Computed values

MnFe2IrB2 [I4_1md, no. 109] by r²SCAN -> bulk modulus B0 194 GPa
HBO2 [P212121] by r²SCAN+rVV10 -> bulk modulus B0 79 GPa